DFT results

Compound; Space group; Case; Theory; Volume [Å³/atom]
Hf1 N4 Zr3; Cmmm; biaxial ε∥ = -1.6%, (010) plane; DFT-PBE; 11.7
C1 Mo2 N4 Nb3; Amm2; biaxial ε∥ = -1.5%, (001) plane; WC; 10.3
Au1 Sn3; Pm-3m; -; AM05; 23.5
As5 In6 P1; P3m1; biaxial ε∥ = -2.4%, (0001) plane; r²SCAN+D3(BJ)-ATM; 26.8
Al2 O6 Sr1 Zr1; R32; P = 12 GPa; DFT-PBEsol; 9.6
W4SeTe7; Pm; +3% biaxial strain in the (001) plane; PBE+D3(BJ); 24.8
Cs2 I6 Mn1 Pt1; P-3m1; -; DFT-PBE; 41.5
H4 O3 Sr1; Pmc21; biaxial ε∥ = +1.6%, (100) plane; optB88-vdW; 9.4